{"formula": "ScTa4C5", "sg": "R-3m", "xc": "r2SCAN", "remark": "metallic, and in good metals electrons carry most of the heat", "bulk over shear modulus": 1.37, "longitudinal sound speed [km/s]": 6.95, "transverse sound speed [km/s]": 4.22, "mean sound speed [km/s]": 4.67, "Debye temperature [K]": 618, "minimum lattice thermal conductivity [W/(m K)]": 1.7}